Relaxed structures from a DFT study of the reaction SiH2Cl2 → SiH2Cl* + Cl* (dissociative adsorption) on bare TiN(100)

They can include metastable forms and reference structures, such as a clean host or a free molecule. Learned potentials proposed many of the starting structures, and made any amorphous part.

A slab (Cl2H2N52SiTi52), relaxed in r2SCAN+rVV10 with the first 52 atoms held:
109
Lattice="10.77 0 0 0 10.77 0 0 0 22.5" pbc="T T F"
N 0 0 6
Ti 2.071 0.414 6
N 4.142 0.828 6
Ti 6.213 1.243 6
N 8.285 1.657 6
Ti 10.356 2.071 6
N 1.657 2.485 6
Ti 3.728 2.9 6
N 5.799 3.314 6
Ti 7.87 3.728 6
N 9.941 4.142 6
Ti 1.243 4.557 6
N 3.314 4.971 6
Ti 5.385 5.385 6
N 7.456 5.799 6
Ti 9.527 6.213 6
N 0.828 6.628 6
Ti 2.9 7.042 6
N 4.971 7.456 6
Ti 7.042 7.87 6
N 9.113 8.285 6
Ti 0.414 8.699 6
N 2.485 9.113 6
Ti 4.557 9.527 6
N 6.628 9.941 6
Ti 8.699 10.356 6
Ti 0 0 8.112
N 2.071 0.414 8.112
Ti 4.142 0.828 8.112
N 6.213 1.243 8.112
Ti 8.285 1.657 8.112
N 10.356 2.071 8.112
Ti 1.657 2.485 8.112
N 3.728 2.9 8.112
Ti 5.799 3.314 8.112
N 7.87 3.728 8.112
Ti 9.941 4.142 8.112
N 1.243 4.557 8.112
Ti 3.314 4.971 8.112
N 5.385 5.385 8.112
Ti 7.456 5.799 8.112
N 9.527 6.213 8.112
Ti 0.828 6.628 8.112
N 2.9 7.042 8.112
Ti 4.971 7.456 8.112
N 7.042 7.87 8.112
Ti 9.113 8.285 8.112
N 0.414 8.699 8.112
Ti 2.485 9.113 8.112
N 4.557 9.527 8.112
Ti 6.628 9.941 8.112
N 8.699 10.356 8.112
N 10.768 0.002 10.24
Ti 2.049 0.423 10.238
N 4.141 0.828 10.24
Ti 6.228 1.246 10.234
Ti 3.714 2.897 10.234
N 5.8 3.314 10.24
Ti 7.893 3.719 10.238
N 9.944 4.14 10.24
Ti 1.229 4.534 10.235
N 3.311 4.968 10.239
Ti 5.388 5.386 10.214
N 7.457 5.798 10.236
Ti 9.531 6.194 10.231
N 0.83 6.628 10.237
Ti 2.903 7.038 10.214
N 4.971 7.456 10.233
Ti 7.039 7.875 10.215
N 9.112 8.285 10.237
Ti 0.411 8.718 10.231
N 2.485 9.114 10.236
Ti 4.554 9.526 10.214
N 6.631 9.944 10.239
Ti 8.712 10.379 10.234
N 8.287 1.661 10.251
Ti 10.356 2.071 10.287
N 1.654 2.482 10.251
Ti 4.168 0.816 12.235
Ti 5.774 3.326 12.235
Ti 3.316 4.989 12.233
Ti 7.431 5.803 12.23
Ti 0.845 6.655 12.23
Ti 4.971 7.456 12.229
Ti 9.096 8.258 12.23
Ti 2.511 9.109 12.23
Ti 6.626 9.923 12.233
Ti 8.182 1.647 12.284
Ti 1.759 2.495 12.284
Ti 9.924 4.278 12.294
Ti 0.018 10.634 12.294
N 2.085 0.405 12.36
N 6.203 1.237 12.407
N 3.739 2.906 12.407
N 7.856 3.737 12.36
N 1.253 4.568 12.358
N 5.383 5.392 12.383
N 9.516 6.242 12.383
N 2.908 7.042 12.382
N 7.033 7.871 12.382
N 0.425 8.67 12.383
N 4.559 9.52 12.383
N 8.689 10.345 12.358
N 10.356 2.071 12.461
Si 10.356 2.071 14.193
H 8.865 1.777 14.431
H 1.077 2.365 14.43
Cl 10.762 0.014 14.923
Cl 9.95 4.128 14.923

A slab (Cl2H2N52SiTi52), relaxed in r2SCAN+rVV10 with the first 52 atoms held:
109
Lattice="10.77 0 0 0 10.77 0 0 0 22.5" pbc="T T F"
N 0 0 6
Ti 2.071 0.414 6
N 4.142 0.828 6
Ti 6.213 1.243 6
N 8.285 1.657 6
Ti 10.356 2.071 6
N 1.657 2.485 6
Ti 3.728 2.9 6
N 5.799 3.314 6
Ti 7.87 3.728 6
N 9.941 4.142 6
Ti 1.243 4.557 6
N 3.314 4.971 6
Ti 5.385 5.385 6
N 7.456 5.799 6
Ti 9.527 6.213 6
N 0.828 6.628 6
Ti 2.9 7.042 6
N 4.971 7.456 6
Ti 7.042 7.87 6
N 9.113 8.285 6
Ti 0.414 8.699 6
N 2.485 9.113 6
Ti 4.557 9.527 6
N 6.628 9.941 6
Ti 8.699 10.356 6
Ti 0 0 8.112
N 2.071 0.414 8.112
Ti 4.142 0.828 8.112
N 6.213 1.243 8.112
Ti 8.285 1.657 8.112
N 10.356 2.071 8.112
Ti 1.657 2.485 8.112
N 3.728 2.9 8.112
Ti 5.799 3.314 8.112
N 7.87 3.728 8.112
Ti 9.941 4.142 8.112
N 1.243 4.557 8.112
Ti 3.314 4.971 8.112
N 5.385 5.385 8.112
Ti 7.456 5.799 8.112
N 9.527 6.213 8.112
Ti 0.828 6.628 8.112
N 2.9 7.042 8.112
Ti 4.971 7.456 8.112
N 7.042 7.87 8.112
Ti 9.113 8.285 8.112
N 0.414 8.699 8.112
Ti 2.485 9.113 8.112
N 4.557 9.527 8.112
Ti 6.628 9.941 8.112
N 8.699 10.356 8.112
Ti 2.048 0.429 10.24
N 4.142 0.828 10.24
Ti 6.227 1.246 10.232
N 8.288 1.66 10.242
Ti 3.71 2.896 10.232
N 5.8 3.314 10.238
Ti 7.893 3.718 10.237
N 9.945 4.138 10.243
Ti 1.236 4.532 10.233
N 3.314 4.969 10.236
Ti 5.388 5.385 10.215
N 7.458 5.798 10.238
Ti 9.53 6.2 10.231
N 0.829 6.628 10.237
Ti 2.902 7.04 10.214
N 4.97 7.456 10.233
Ti 7.038 7.873 10.214
N 9.112 8.284 10.237
Ti 0.411 8.717 10.232
N 2.484 9.117 10.238
Ti 4.552 9.525 10.213
N 6.63 9.943 10.237
Ti 8.712 10.375 10.232
N 10.768 0.003 10.251
Ti 10.359 2.068 10.274
N 1.653 2.483 10.252
Ti 4.169 0.811 12.235
Ti 5.774 3.328 12.232
Ti 3.318 4.995 12.23
Ti 7.434 5.802 12.232
Ti 0.843 6.655 12.23
Ti 4.971 7.456 12.229
Ti 9.097 8.259 12.232
Ti 2.508 9.109 12.232
Ti 6.623 9.919 12.23
Ti 8.165 1.641 12.275
Ti 1.785 2.503 12.308
Ti 9.926 4.263 12.275
N 1.248 4.577 12.346
N 8.68 10.344 12.345
Ti 0.014 10.643 12.306
N 2.088 0.403 12.357
N 6.199 1.234 12.402
N 3.751 2.91 12.393
N 7.862 3.736 12.371
N 5.385 5.393 12.382
N 9.52 6.228 12.401
N 2.907 7.043 12.382
N 7.034 7.869 12.383
N 0.421 8.677 12.394
N 4.558 9.519 12.382
N 10.373 2.06 12.486
Si 10.17 2.194 14.193
H 8.67 1.864 14.376
H 9.905 3.704 14.385
Cl 10.557 0.094 14.907
Cl 1.495 2.636 14.903

A slab (Cl2H2N52SiTi52), relaxed in r2SCAN+rVV10 with the first 52 atoms held:
109
Lattice="10.77 0 0 0 10.77 0 0 0 22.5" pbc="T T F"
N 0 0 6
Ti 2.071 0.414 6
N 4.142 0.828 6
Ti 6.214 1.243 6
N 8.285 1.657 6
Ti 10.356 2.071 6
N 1.657 2.485 6
Ti 3.728 2.9 6
N 5.799 3.314 6
Ti 7.87 3.728 6
N 9.942 4.142 6
Ti 1.243 4.557 6
N 3.314 4.971 6
Ti 5.385 5.385 6
N 7.456 5.799 6
Ti 9.527 6.214 6
N 0.828 6.628 6
Ti 2.9 7.042 6
N 4.971 7.456 6
Ti 7.042 7.87 6
N 9.113 8.285 6
Ti 0.414 8.699 6
N 2.485 9.113 6
Ti 4.557 9.527 6
N 6.628 9.942 6
Ti 8.699 10.356 6
Ti 0 0 8.112
N 2.071 0.414 8.112
Ti 4.142 0.828 8.112
N 6.214 1.243 8.112
Ti 8.285 1.657 8.112
N 10.356 2.071 8.112
Ti 1.657 2.485 8.112
N 3.728 2.9 8.112
Ti 5.799 3.314 8.112
N 7.87 3.728 8.112
Ti 9.942 4.142 8.112
N 1.243 4.557 8.112
Ti 3.314 4.971 8.112
N 5.385 5.385 8.112
Ti 7.456 5.799 8.112
N 9.527 6.214 8.112
Ti 0.828 6.628 8.112
N 2.9 7.042 8.112
Ti 4.971 7.456 8.112
N 7.042 7.87 8.112
Ti 9.113 8.285 8.112
N 0.414 8.699 8.112
Ti 2.485 9.113 8.112
N 4.557 9.527 8.112
Ti 6.628 9.942 8.112
N 8.699 10.356 8.112
N -0.001 0 10.241
Ti 2.081 0.415 10.233
N 4.142 0.829 10.227
N 8.283 1.656 10.239
Ti 10.356 2.072 10.222
N 1.66 2.486 10.242
Ti 3.739 2.894 10.239
N 5.8 3.312 10.24
Ti 7.862 3.724 10.23
N 9.94 4.142 10.24
Ti 1.246 4.557 10.224
N 3.316 4.97 10.243
Ti 5.387 5.377 10.233
N 7.455 5.8 10.243
Ti 9.527 6.213 10.224
N 0.83 6.628 10.24
Ti 2.902 7.044 10.225
N 4.972 7.457 10.244
Ti 7.039 7.878 10.233
N 9.112 8.285 10.241
Ti 0.412 8.699 10.223
N 2.487 9.114 10.242
Ti 4.564 9.537 10.238
N 6.626 9.943 10.24
Ti 8.688 10.354 10.23
Ti 6.203 1.241 10.251
Ti 0.002 0 12.234
Ti 4.134 0.827 12.248
Ti 8.295 1.658 12.232
Ti 1.65 2.488 12.235
Ti 9.941 4.144 12.234
Ti 3.313 4.972 12.238
Ti 7.458 5.804 12.237
Ti 0.829 6.626 12.235
Ti 4.97 7.453 12.239
Ti 9.118 8.284 12.236
Ti 2.481 9.107 12.235
Ti 5.806 3.321 12.265
Ti 6.635 9.937 12.265
N 2.061 0.412 12.389
N 6.216 1.244 12.383
N 10.356 2.072 12.391
N 3.722 2.904 12.387
N 7.879 3.731 12.383
N 1.242 4.558 12.391
N 5.385 5.39 12.397
N 9.529 6.214 12.39
N 2.898 7.041 12.392
N 7.045 7.867 12.397
N 0.415 8.697 12.391
N 4.553 9.521 12.387
N 8.707 10.357 12.383
H 4.048 0.813 14.389
Cl 5.943 2.952 15.14
Cl 6.618 10.33 15.139
Si 5.197 1.04 15.302
H 4.706 0.942 16.687

A slab (Cl2H2N52SiTi52), relaxed in r2SCAN+rVV10 with the first 52 atoms held:
109
Lattice="10.77 0 0 0 10.77 0 0 0 22.5" pbc="T T F"
N 0 0 6
Ti 2.071 0.414 6
N 4.142 0.828 6
Ti 6.213 1.243 6
N 8.285 1.657 6
Ti 10.356 2.071 6
N 1.657 2.485 6
Ti 3.728 2.9 6
N 5.799 3.314 6
Ti 7.87 3.728 6
N 9.941 4.142 6
Ti 1.243 4.557 6
N 3.314 4.971 6
Ti 5.385 5.385 6
N 7.456 5.799 6
Ti 9.527 6.213 6
N 0.828 6.628 6
Ti 2.9 7.042 6
N 4.971 7.456 6
Ti 7.042 7.87 6
N 9.113 8.285 6
Ti 0.414 8.699 6
N 2.485 9.113 6
Ti 4.557 9.527 6
N 6.628 9.941 6
Ti 8.699 10.356 6
Ti 0 0 8.112
N 2.071 0.414 8.112
Ti 4.142 0.828 8.112
N 6.213 1.243 8.112
Ti 8.285 1.657 8.112
N 10.356 2.071 8.112
Ti 1.657 2.485 8.112
N 3.728 2.9 8.112
Ti 5.799 3.314 8.112
N 7.87 3.728 8.112
Ti 9.941 4.142 8.112
N 1.243 4.557 8.112
Ti 3.314 4.971 8.112
N 5.385 5.385 8.112
Ti 7.456 5.799 8.112
N 9.527 6.213 8.112
Ti 0.828 6.628 8.112
N 2.9 7.042 8.112
Ti 4.971 7.456 8.112
N 7.042 7.87 8.112
Ti 9.113 8.285 8.112
N 0.414 8.699 8.112
Ti 2.485 9.113 8.112
N 4.557 9.527 8.112
Ti 6.628 9.941 8.112
N 8.699 10.356 8.112
N 10.767 0.003 10.247
Ti 2.047 0.432 10.235
N 4.141 0.828 10.239
Ti 6.231 1.247 10.23
N 8.291 1.659 10.234
Ti 3.705 2.896 10.229
N 5.797 3.313 10.238
Ti 7.887 3.71 10.236
N 9.945 4.141 10.243
Ti 1.242 4.53 10.226
N 3.313 4.97 10.237
Ti 5.387 5.386 10.215
N 7.458 5.797 10.236
Ti 9.53 6.206 10.225
N 0.831 6.629 10.236
Ti 2.904 7.039 10.213
N 4.971 7.456 10.233
Ti 7.038 7.874 10.215
N 9.112 8.287 10.237
Ti 0.413 8.721 10.234
N 2.484 9.117 10.237
Ti 4.552 9.526 10.214
N 6.628 9.943 10.238
Ti 8.708 10.38 10.234
Ti 10.36 2.068 10.296
N 1.651 2.482 10.264
Ti 4.166 0.816 12.235
Ti 5.775 3.329 12.231
Ti 9.936 4.262 12.242
Ti 3.315 4.994 12.231
Ti 7.437 5.8 12.23
Ti 0.845 6.657 12.227
Ti 4.972 7.455 12.229
Ti 9.096 8.263 12.23
Ti 2.512 9.109 12.23
Ti 6.621 9.919 12.23
Ti 8.168 1.639 12.282
N 1.243 4.583 12.344
N 8.688 10.339 12.343
Ti 0.021 10.649 12.292
N 2.084 0.4 12.351
N 6.195 1.235 12.397
Ti 1.78 2.503 12.356
N 3.754 2.911 12.373
N 7.868 3.743 12.379
N 5.386 5.392 12.381
N 9.524 6.223 12.393
N 2.907 7.044 12.381
N 7.036 7.868 12.383
N 0.421 8.683 12.391
N 4.559 9.52 12.381
N 10.356 2.086 12.589
H 8.522 1.63 14.223
Si 10.049 1.985 14.286
Cl 1.672 2.548 14.823
Cl 10.515 0.052 15.034
H 9.848 3.172 15.147

A slab (Cl2H2N52SiTi52), relaxed in r2SCAN+rVV10 with the first 52 atoms held:
109
Lattice="10.77 0 0 0 10.77 0 0 0 22.5" pbc="T T F"
N 0 0 6
Ti 2.071 0.414 6
N 4.142 0.828 6
Ti 6.213 1.243 6
N 8.285 1.657 6
Ti 10.356 2.071 6
N 1.657 2.485 6
Ti 3.728 2.9 6
N 5.799 3.314 6
Ti 7.87 3.728 6
N 9.941 4.142 6
Ti 1.243 4.557 6
N 3.314 4.971 6
Ti 5.385 5.385 6
N 7.456 5.799 6
Ti 9.527 6.213 6
N 0.828 6.628 6
Ti 2.9 7.042 6
N 4.971 7.456 6
Ti 7.042 7.87 6
N 9.113 8.285 6
Ti 0.414 8.699 6
N 2.485 9.113 6
Ti 4.557 9.527 6
N 6.628 9.941 6
Ti 8.699 10.356 6
Ti 0 0 8.112
N 2.071 0.414 8.112
Ti 4.142 0.828 8.112
N 6.213 1.243 8.112
Ti 8.285 1.657 8.112
N 10.356 2.071 8.112
Ti 1.657 2.485 8.112
N 3.728 2.9 8.112
Ti 5.799 3.314 8.112
N 7.87 3.728 8.112
Ti 9.941 4.142 8.112
N 1.243 4.557 8.112
Ti 3.314 4.971 8.112
N 5.385 5.385 8.112
Ti 7.456 5.799 8.112
N 9.527 6.213 8.112
Ti 0.828 6.628 8.112
N 2.9 7.042 8.112
Ti 4.971 7.456 8.112
N 7.042 7.87 8.112
Ti 9.113 8.285 8.112
N 0.414 8.699 8.112
Ti 2.485 9.113 8.112
N 4.557 9.527 8.112
Ti 6.628 9.941 8.112
N 8.699 10.356 8.112
N 0.005 0.004 10.234
Ti 2.093 0.423 10.212
Ti 6.189 1.249 10.228
N 8.283 1.656 10.238
Ti 10.361 2.069 10.214
N 1.661 2.486 10.241
Ti 3.744 2.894 10.247
N 5.797 3.31 10.228
Ti 7.848 3.727 10.24
N 9.943 4.141 10.238
Ti 1.262 4.559 10.233
N 3.316 4.969 10.244
N 7.454 5.795 10.239
Ti 9.52 6.214 10.225
N 0.827 6.631 10.236
Ti 2.909 7.036 10.229
N 4.971 7.46 10.244
Ti 7.037 7.86 10.229
N 9.111 8.288 10.235
Ti 0.414 8.706 10.217
N 2.485 9.114 10.239
Ti 4.552 9.544 10.219
N 6.626 9.942 10.24
Ti 8.696 10.358 10.214
N 4.142 0.83 10.269
Ti 5.381 5.373 10.264
Ti 10.769 0 12.226
Ti 8.318 1.653 12.229
Ti 1.66 2.462 12.239
Ti 9.965 4.127 12.231
Ti 7.575 5.826 12.237
Ti 0.803 6.651 12.231
Ti 4.958 7.556 12.232
Ti 9.114 8.312 12.231
Ti 2.469 9.118 12.235
Ti 6.635 9.966 12.238
N 2.051 0.41 12.336
N 3.722 2.911 12.342
Ti 5.822 3.183 12.254
Ti 3.178 4.972 12.275
N 6.236 1.227 12.355
N 10.36 2.066 12.382
N 7.882 3.731 12.39
N 1.225 4.555 12.392
N 9.534 6.223 12.394
N 2.895 7.054 12.369
N 7.043 7.871 12.391
N 0.41 8.709 12.383
N 4.555 9.515 12.354
N 8.704 10.359 12.381
Ti 4.117 0.794 12.46
N 5.392 5.406 12.63
Si 5.412 4.956 14.274
H 5.745 3.486 14.4
Cl 4.101 0.799 14.819
Cl 3.482 5.087 15.065
H 6.321 5.734 15.151

A slab (Cl2H2N52SiTi52), relaxed in r2SCAN+rVV10 with the first 52 atoms held:
109
Lattice="10.77 0 0 0 10.77 0 0 0 22.5" pbc="T T F"
N 0 0 6
Ti 2.071 0.414 6
N 4.142 0.828 6
Ti 6.213 1.243 6
N 8.285 1.657 6
Ti 10.356 2.071 6
N 1.657 2.485 6
Ti 3.728 2.9 6
N 5.799 3.314 6
Ti 7.87 3.728 6
N 9.941 4.142 6
Ti 1.243 4.557 6
N 3.314 4.971 6
Ti 5.385 5.385 6
N 7.456 5.799 6
Ti 9.527 6.213 6
N 0.828 6.628 6
Ti 2.9 7.042 6
N 4.971 7.456 6
Ti 7.042 7.87 6
N 9.113 8.285 6
Ti 0.414 8.699 6
N 2.485 9.113 6
Ti 4.557 9.527 6
N 6.628 9.941 6
Ti 8.699 10.356 6
Ti 0 0 8.112
N 2.071 0.414 8.112
Ti 4.142 0.828 8.112
N 6.213 1.243 8.112
Ti 8.285 1.657 8.112
N 10.356 2.071 8.112
Ti 1.657 2.485 8.112
N 3.728 2.9 8.112
Ti 5.799 3.314 8.112
N 7.87 3.728 8.112
Ti 9.941 4.142 8.112
N 1.243 4.557 8.112
Ti 3.314 4.971 8.112
N 5.385 5.385 8.112
Ti 7.456 5.799 8.112
N 9.527 6.213 8.112
Ti 0.828 6.628 8.112
N 2.9 7.042 8.112
Ti 4.971 7.456 8.112
N 7.042 7.87 8.112
Ti 9.113 8.285 8.112
N 0.414 8.699 8.112
Ti 2.485 9.113 8.112
N 4.557 9.527 8.112
Ti 6.628 9.941 8.112
N 8.699 10.356 8.112
N 10.768 0.004 10.248
Ti 2.061 0.431 10.234
N 4.143 0.83 10.245
Ti 6.233 1.247 10.223
Ti 10.34 2.09 10.243
Ti 3.716 2.895 10.233
N 5.801 3.314 10.244
Ti 7.894 3.707 10.228
N 9.943 4.141 10.24
Ti 1.225 4.538 10.236
N 3.313 4.968 10.244
Ti 5.395 5.384 10.225
N 7.46 5.794 10.247
Ti 9.532 6.188 10.231
N 0.828 6.623 10.247
Ti 2.897 7.038 10.232
N 4.971 7.456 10.241
Ti 7.044 7.875 10.227
N 9.114 8.286 10.243
Ti 0.414 8.695 10.228
N 2.482 9.116 10.242
Ti 4.554 9.529 10.23
N 6.628 9.944 10.242
Ti 8.696 10.386 10.222
N 8.285 1.659 10.275
N 1.65 2.485 10.257
Ti 10.764 0.001 12.246
Ti 4.136 0.827 12.237
Ti 5.806 3.309 12.24
Ti 3.325 4.969 12.238
Ti 7.45 5.806 12.241
Ti 4.971 7.459 12.239
Ti 9.117 8.279 12.232
Ti 2.481 9.115 12.239
Ti 6.632 9.947 12.241
N 6.197 1.239 12.331
N 10.351 2.061 12.327
Ti 1.67 2.48 12.329
N 1.265 4.571 12.309
Ti 0.834 6.629 12.252
N 8.701 10.338 12.33
N 2.073 0.406 12.378
N 3.739 2.901 12.369
N 7.861 3.737 12.356
Ti 9.919 4.149 12.366
N 5.387 5.387 12.383
N 9.523 6.228 12.368
N 2.903 7.042 12.387
N 7.043 7.872 12.386
N 0.413 8.698 12.386
N 4.556 9.528 12.385
Ti 8.285 1.651 12.49
Cl 8.22 1.524 14.812
Cl 1.505 2.701 14.925
Si 10.7 4.246 14.87
H 0.794 5.471 15.111
H 10.093 4.009 16.213

A slab (Cl2H2N52SiTi52), relaxed in r2SCAN+rVV10 with the first 52 atoms held:
109
Lattice="10.77 0 0 0 10.77 0 0 0 22.5" pbc="T T F"
N 0 0 6
Ti 2.071 0.414 6
N 4.142 0.828 6
Ti 6.214 1.243 6
N 8.285 1.657 6
Ti 10.356 2.071 6
N 1.657 2.485 6
Ti 3.728 2.9 6
N 5.799 3.314 6
Ti 7.87 3.728 6
N 9.942 4.142 6
Ti 1.243 4.557 6
N 3.314 4.971 6
Ti 5.385 5.385 6
N 7.456 5.799 6
Ti 9.527 6.214 6
N 0.828 6.628 6
Ti 2.9 7.042 6
N 4.971 7.456 6
Ti 7.042 7.87 6
N 9.113 8.285 6
Ti 0.414 8.699 6
N 2.485 9.113 6
Ti 4.557 9.527 6
N 6.628 9.942 6
Ti 8.699 10.356 6
Ti 0 0 8.112
N 2.071 0.414 8.112
Ti 4.142 0.828 8.112
N 6.214 1.243 8.112
Ti 8.285 1.657 8.112
N 10.356 2.071 8.112
Ti 1.657 2.485 8.112
N 3.728 2.9 8.112
Ti 5.799 3.314 8.112
N 7.87 3.728 8.112
Ti 9.942 4.142 8.112
N 1.243 4.557 8.112
Ti 3.314 4.971 8.112
N 5.385 5.385 8.112
Ti 7.456 5.799 8.112
N 9.527 6.214 8.112
Ti 0.828 6.628 8.112
N 2.9 7.042 8.112
Ti 4.971 7.456 8.112
N 7.042 7.87 8.112
Ti 9.113 8.285 8.112
N 0.414 8.699 8.112
Ti 2.485 9.113 8.112
N 4.557 9.527 8.112
Ti 6.628 9.942 8.112
N 8.699 10.356 8.112
N 10.768 0.003 10.244
Ti 2.066 0.437 10.226
N 4.14 0.83 10.243
Ti 6.209 1.247 10.228
N 8.289 1.663 10.247
Ti 10.375 2.094 10.231
Ti 3.7 2.896 10.223
N 5.799 3.315 10.245
Ti 7.894 3.746 10.232
N 9.941 4.142 10.235
Ti 1.225 4.53 10.229
N 3.314 4.968 10.245
Ti 5.405 5.385 10.235
Ti 9.52 6.19 10.234
N 0.828 6.621 10.247
Ti 2.902 7.035 10.226
N 4.972 7.453 10.243
Ti 7.046 7.857 10.236
N 9.115 8.282 10.244
Ti 0.416 8.698 10.227
N 2.485 9.116 10.242
Ti 4.557 9.527 10.229
N 6.629 9.94 10.242
Ti 8.698 10.36 10.224
N 1.656 2.486 10.275
N 7.46 5.799 10.255
Ti 0.003 0.003 12.241
Ti 4.139 0.833 12.243
Ti 8.279 1.652 12.239
Ti 5.802 3.317 12.236
Ti 3.311 4.964 12.241
Ti 0.832 6.634 12.239
Ti 4.97 7.452 12.242
Ti 9.115 8.289 12.239
Ti 2.486 9.107 12.235
Ti 6.628 9.943 12.237
N 2.074 0.398 12.342
N 10.346 2.06 12.342
N 3.742 2.902 12.34
N 7.857 3.711 12.331
N 1.249 4.569 12.341
Ti 7.455 5.803 12.338
N 9.538 6.235 12.331
N 6.213 1.243 12.386
Ti 9.95 4.137 12.363
N 5.377 5.382 12.373
N 2.901 7.041 12.384
N 7.041 7.881 12.374
N 0.417 8.699 12.385
N 4.555 9.527 12.384
N 8.698 10.357 12.383
Ti 1.658 2.482 12.478
Cl 1.672 2.47 14.821
Si 9.55 4.413 14.942
Cl 7.682 5.655 14.923
H 10.371 5.292 15.832
H 9.067 3.328 15.853
